We ran DD-r²SCAN on a vanadium substitutional on lanthanum in A-La2O3 (spin state with total moment 3 μB for defect charge -1 and 4 μB for defect charge -2, metastable form of the defect at charge -1) (remark: it has rearranged away from the named sites; such values missed their lab check) and found that its vertical photoionisation energy for electron release from charge state -2 is 2.04 eV.

When a Zn atom (bonded to 4 O; 3.01 Å from the defect) at interstitial H (charge -1; as a hydroxyl; nearest metals Zn at 2.3 Å, In at 2.6 Å, Ga at 2.8 Å, In at 2.9 Å and Zn at 3.0 Å) in a-In–Ga–Zn–O with cation ratio In:Ga:Zn = 5:1:3 is calculated with r2SCAN (remark: such values missed their lab check; a learned potential made the glass; it may ionize in a larger cell; metals trap two of the electrons, and in HSE06 such forms are almost never as stable as charge +1), the ⁶⁷Zn C_Q is -19.9 MHz and the η_Q is 0.64.

When Ce on Al's site in YAl3N4 (Cm) (an ordered alloy, on the 2a site with 4 N neighbours at a mean 1.96 Å) is calculated with HSE06 (remark: not checked against measurements), the ZPL position for electron capture by a center of charge +1 is 2.14 eV, the d_FC (electron capture, initial charge state +1) is 0.73 eV, the ⟨ħω⟩ (e⁻ capture, initial q = +1) is 73 meV, the lower-bound Huang-Rhys factor for capture of an electron by the defect with charge +1 is 10.1, the classical barrier for electron capture by multiphonon emission at a center of charge +1 is 0.68 eV and the peak emission energy E_em for electron capture at charge +1 (if radiative) is 1.41 eV.

We ran r²SCAN + a Boltzmann size-effect model on orthorhombic MoCo2B4 (molybdenum cobalt boride) (#71) ((010) single crystal, in-plane transport perpendicular to [100], fully diffuse surface scattering (p = 0)) (remark: not checked against measurements; its bulk resistivity comes from a calculation that missed its lab check) and found that its ρ(295 K) of a square wire, w = h = 5 nm is 65.3 μΩ-cm, its ρ(295 K) of a square wire, w = h = 10 nm is 40.4 μΩ-cm and its ρ(295 K) of a square wire, w = h = 20 nm is 27.6 μΩ-cm.

When polar o-HfO2 with 6.25% of the cations replaced by Mg and 3.12% of the O sites left vacant as compensation (lattice-matched to the polar phase's (111) plane under -2% biaxial strain, own minimum-energy orientation, cation disorder from a single Hf30Mg2O62 SQS) is calculated with r²SCAN+rVV10, the average Bader charge per Mg atom is 1.77 e, the average Bader charge per Hf atom is 2.72 e and the average Bader charge per O atom is -1.37 e.

When the etch step (*O)2SiF2 + Cl2(g) → (*O)SiClF2 + *OCl (Cl2 breaking the Si-O back bond; once the site has reacted with 1 HF) on amorphous SiO2 surface with 1.4 free OH/nm² (cleavage of the 1.61 Å bond of the Si initially coordinated by F at 1.58 and 1.58 Å and O at 1.59 and 1.61 Å, cell area 1.45 nm²) is calculated with rev-vdW-DF2//r²SCAN+rVV10 (remark: not checked against measurements; one patch of a glass that a learned potential made; one site of one small amorphous model; other bonds change too; the surface is metastable, as it has a lower form), the E(product) − E(separated reactants) is 0.46 eV.

When a C atom (in C6H5CoO; bonded to H, 2 C and Co; one of 3 alike) of the adsorbed product of the step CoCp(CO)2 → Co(C5H5)(CO)* + CO* on pristine Cu(110) (θ = 0.93 nm⁻²) is calculated with PBEsol ΔSCF on r²SCAN+rVV10 geometries (remark: its lab check passed, but had no case like this; the product may have lower forms), the E_B(C 1s) (E_F = 0, calibrated to one experimental line) is 284.63 eV.

When thermal ALD of W on W(110) from WO2Cl2, then N2H4 (doses: 10 Pa for 2 s then 100 Pa for 10 s, with 5 s purges) is calculated with a mean-field microkinetic model on r²SCAN+rVV10//rev-vdW-DF2 (worse than guessing on published processes) (remark: this model missed its lab check; saturation is unsure, as dense layers rebuild the surface; no growth of W, with solid W2N favoured; that may be false, as this functional puts deposition too far uphill), the net growth per cycle of tungsten at a deposition temperature of 100 °C is 0.00 atoms/nm², the net growth per cycle of tungsten at a deposition temperature of 200 °C is 0.00 atoms/nm² and the net growth per cycle of tungsten at a deposition temperature of 300 °C is 0.00 atoms/nm².